DFT results

| crystal | case | method | remark | (0/-2) defect level below the bottom of the conduction band [eV] |
|---|---|---|---|---|
| single O₂ molecule in an interstitial position in low-density (5.24 g/cm³) amorphous InGaZnO₄ | mean of void-adjacent sites | HSE06 (relaxed in HSE06) | a learned potential made the glass; not checked against measurements, and a related check on crystals missed | 0.38 |